Compound & Space group & Theory & ΔH$_{f}$ [eV/atom] \\
\hline
ordered CaIn$_{0.25}$Ga$_{0.75}$ & #25 & r²SCAN & -0.53 \\
Ba5Au5Zn2 & C2/m & r²SCAN & -0.65 \\
Sn$_{2}$PtPdBa & #129 & r²SCAN & -0.83 \\
Sn$_{4}$Mn$_{6}$LaGe$_{2}$ & #191 & r²SCAN & -0.23 \\
PuBiCs$_{2}$O$_{6}$ & #225 & r²SCAN+U & -2.00 \\
FeMn$_{3}$AsP$_{3}$ & #6 & r²SCAN & -0.44 \\
Ni$_{8}$SiAs$_{2}$ & #12 & r²SCAN & -0.26 \\
C$_{13}$H$_{18}$ClNO$_{2}$S & #2 & r²SCAN+rVV10 & -0.21 \\
Cu$_{5}$Ti & #216 & r²SCAN & -0.01 \\
HfNbIn2 & P4/mmm & r²SCAN & -0.17 \\
Ba2FeIr3O12 & R-3m & r²SCAN & -1.47 \\
CrV$_{15}$ & #65 & r²SCAN & 0.01 \\
UIn$_{2}$Te$_{3}$ & #12 & r²SCAN+rVV10 & -0.59 \\
Au$_{3}$Ag$_{2}$ & #83 & r²SCAN & -0.07 \\
Rb$_{3}$AsF$_{6}$Cl$_{2}$ & #12 & r²SCAN & -2.45 \\
K$_{3}$LaB$_{2}$O$_{6}$ & #58 & r²SCAN & -2.66 \\